First-principles data

[rev-vdW-DF2] BF2(ads) on Mo(110) (remark: this method missed its lab check): formation energy (against HF(g), BH3(g) and H2(g)) = -3.41 eV